DFT results

Calculations on ordered In$_{1.5}$Al$_{0.5}$O$_{3}$ (space group R-3) with DFT-r2SCAN yield a density of 6.56 g/cm³, an energy above competing phases of 25 meV/atom and a cohesive energy of 4.97 eV/atom.

With r²SCAN+rVV10, we obtain for Y2CuSe (space group Cmcm) a density of 5.84 g/cm³, an energy above competing phases of 12 meV/atom, a cohesive energy of 5.03 eV/atom and a states at Fermi level of 0.52 per eV per atom.

With DFT-PBEsol, we obtain for YMgNi$_{4}$ (space group F-43m) an energy of formation of -0.39 eV per atom.

Calculations on AuSb (space group P6$_{3}$/mmc) (spin-orbit: if heavy) with the Boltzmann equation for a metal (r²SCAN, scaled by Ziman's formula, with PBEsol's spin-orbit correction) yield a phonon-limited resistivity at 77 K by Ziman's formula in r2SCAN, with any correction for spin-orbit coupling of 4.56 μΩ cm.

Calculations on the (1 1 -2) surface of Ta$_{3}$Ni$_{7}$ (space group C2/m) (no spin) with r²SCAN+rVV10 yield a work function of 4.72 eV.

With DFT-r2SCAN, we obtain for the (110) petzite Ag₃AuTe₂ surface (remark: may be polar) a surface energy of 0.35 J/m².

Calculations on the (0 1 0) surface of Ti$_{6}$CrCo$_{5}$ (space group Cmmm) with DFT-r2SCAN yield a work function of 4.30 eV.

With DFT-r2SCAN, we obtain for PuIn5 (space group Cmmm) a density of 8.88 g/cm³, a cohesive energy of 2.78 eV/atom and a states at Fermi level of 0.66 per eV per atom.

Calculations on the (1 1 1) surface of Nb$_{3}$Al$_{2}$N (space group P4$_{1}$32) with DFT-r2SCAN yield a surface energy of 2.30 J/m².

With DFT-r2SCAN, we obtain for BaRhSn (space group P21/c) a bulk modulus of 34 GPa.

Calculations on Cu2InBS4 (space group I-4) with DD-r²SCANH with spin-orbit coupling yield an excess of the least direct gap over the band gap by DD-r2SCANH of 0.00 eV.

Calculations on KScGe$_{2}$O$_{6}$ (space group C2/c) with MPB, on r²SCAN with the gap of HSE06 yield a shortest wavelength at which a waveguide's dispersion is anomalous of 634 nm.